Calculated properties

With B3LYP-D4/C-PCM with no outer waters, we obtain for [Zr(C5H7O2)2(H2O)4]²⁺ in aqueous solution (square antiprismatic, singlet, ligand bound by 4 carbonyl O; ligand, in any protonation state: acetylacetonate) a shortest bond length from Zr to the ligand's carbonyl O of 2.122 Å, a longest bond length from Zr to the ligand's carbonyl O of 2.135 Å, a distance from Zr to the nearest coordinated water oxygen of 2.299 Å and a longest Zr–O(aqua) distance of 2.336 Å.